First-principles data

r²SCAN+rVV10//rev-vdW-DF2 run on the reaction Ru(cymene)(tmm)* + O* → Ru(tmm)* + cyclo[C(CH(CH3)2)CH(O)CHC(CH3)CHCH]* on Ru(0001), cymene: p-cymene, tmm: trimethylenemethane (remark: the same calculation in rev-vdW-DF2 missed its lab check; the path may rise further; only an estimate, as no saddle converged) finished: energy barrier measured from the isolated adsorbed reactants = 2.67 eV
optB88-vdW//rev-vdW-DF2 run on reaction Mo(PhEt)2* + O* → Mo(cyclo[C(CHCH3)CHCHCHCHCH])(PhEt)* + OH* on Mo(110), PhEt: ethylbenzene (remark: the same calculation in rev-vdW-DF2 missed its lab check) finished: energy barrier measured from the isolated adsorbed reactants = 1.42 eV